DFT results

## TaCsO3 (space group R3m)
hybrid DFT (HSE06) results
calculated band-gap energy: 4.72 eV

## CaKH3 (space group Pnma)
r²SCAN+rVV10 results
V/N: 17.3 A^3/atom

## FeN4 (space group P4/mmm)
DFT (r2SCAN) results
maximum local magnetic moment: 0.47 μ_B
net magnetization: 0.00 T
abs((N_↑ − N_↓)/(N_↑ + N_↓)) at EF: 0.0 %
FM stabilisation energy against the most favourable competing order: -21 meV per magnetic atom

## Ta4Sc2O2Se11 (space group C2/m)
hybrid DFT (HSE06) results
calculated lowest direct bandgap: 0.23 eV
calculated Eg^SOC: 0.17 eV

## ZrCl4 (space group P21/c)
r²SCAN+rVV10 results
remark: without LO-TO splitting
highest optical phonon frequency at Γ: 385 cm-1

## In4Te4SeS (space group P1)
r²SCAN+rVV10, averaged at 300 K results
avg. mh*: 0.54 mₑ

## Sn2KCsAs2 (space group Pm)
DFT (r2SCAN) results
V/N: 35.4 A^3/atom

## Rb14S (space group R-3)
DFT (r2SCAN) results
theoretical density: 1.57 g/cm3
E_coh per atom: 1.11 eV per atom

## PtPdLi2 (space group P-3m1)
DFT (r2SCAN) results
electrical resistivity of a square nanowire 8 nm wide at 300 K (r2SCAN): 8.2 micro-ohm cm

## Y3Lu2Si3 (space group P63/mcm)
DFT (r2SCAN) results
net spin moment: 0.00 μB per atom

## GaMgY (space group P4/nmm)
phonons alone in PBEsol, at 300 K results
electron MFP at 300 K: 5.1 nm

## NdRh3B (space group Pm-3m)
DFT (r2SCAN) results
ΔHf: -0.75 eV per atom